When the (10-10) facet of ZnTi4N3 in P63/mmc is calculated with LDA, the work function is 3.46 eV. When Y11RuF36 in P1 is calculated with r²SCAN, the total magnetic moment per atom is 0.00 Bohr magnetons per atom. When a C interstitial (C_i) in YTiNi in P4/nmm is calculated with r²SCAN, the C binding energy (one added atom) is 0.10 eV, the lattice volume expansion due to a single carbon interstitial is 4.6 Å3 and the total magnetic moment of the cell with one extra C atom relative to the pristine cell is 0.00 Bohr magnetons. We ran r²SCAN on Ni9O10 in P-1 and found that its G is 94 GPa and its modulus of elasticity is 243 GPa.